Simulation summary

* Fe₉NbSc₂ (R3̄m): r2SCAN ρ × λ (worst axis) 21.9 ×10⁻¹⁶ Ω m², current spin polarization 18 %
* ZrTi5 (Cmmm): r2SCAN g(E_F) 1.35 per eV per atom